{"formula": "Sr2PdAg", "sg": "P21/m", "xc": "r2SCAN meta-GGA", "lattice parameter a [Å]": 6.253, "b [Å]": 4.626, "unit cell dimension c [Å]": 8.638, "calculated density [g cm⁻³]": 5.523, "average nearest-neighbor distance ⟨dNN⟩ [Å]": 3.036, "β angle of the conventional unit cell [deg]": 110.4}
{"formula": "InAg₂AuLa₄", "sg": "R3̄m, no. 166", "xc": "optPBE-vdW", "near-Fermi-level density of states (DOS, window half-width ≈ 0.4 eV) [states/eV per atom]": 0.993}
{"formula": "Al₅InAs₆", "sg": "C2, no. 5", "case": "(100) surface, 12.2 Å thick film", "xc": "HSE06 hybrid DFT", "ionization potential (IP) [eV]": 5.77}
{"formula": "rhombohedral barium bismuth oxide", "sg": "R3̄, no. 148", "case": "Lu-for-Ba substitution (LuBa), sublattice concentration 1/6", "xc": "r2SCAN meta-GGA", "substitutional energy [eV]": -1.23}